Simulation summary

Task: estimate the PBE0-D3(BJ)/SMD//B3LYP-D4 result for the aqueous cleavage of the B-O bond of B(OH)2-OSi(OH)3 (a cluster model of borosilicate glass) by H2O2 (keeping its O-O bond) (3 added explicit waters, c(etchant) = 1 mol/L, along the associative path) (remark: this method missed its lab check; in ωB97M-V/SMD it lies below a neighboring minimum, so is no barrier from that side).
Answer: Gibbs energy of activation for TS1 measured from the separated reactants (B-O formation and H transfer, 25 °C) 40.6 kJ/mol

Q: What does TASK on r²SCAN geometries give for GaN (P63mc) with Si on 6.25% of the Ga sites (2.7×10²¹ cm⁻³) (periodic array of neutral dopants, at the undoped r2SCAN lattice, no spin-orbit coupling) (remark: the same calculation in HSE06 missed its lab check; the Fermi level is uncertain)?
A: The Fermi energy measured from the top of the valence band is 4.706 eV and the increase in the optical gap ΔE_g,opt is 2.049 eV.

Q: What does optB88-vdW//r²SCAN+rVV10 give for the reaction O-H* + MoO2Cl2 → O-MoO2Cl* + HCl at a full inhibitor layer of aniline (bound by aniline + OH* → C6H6N* + H2O; 2.7 per nm²), less one molecule per cell, on amorphous MoO3, OH coverage 4.1 nm⁻² (native MoOx model) (in-plane cell area 1.46 nm²) (remark: not checked against measurements; one patch of a glass that a learned potential made)?
A: The ΔE_rxn (separated reactants → separated products) is -0.32 eV.

Task: estimate the PBEsol on r²SCAN geometries result for NiAl intermetallic in Pm-3m, no. 221.
Answer: ΔH_f -0.7 eV/atom
Measurements on it find a formation enthalpy of -120 kJ/mol, or -0.61 eV/atom (B2).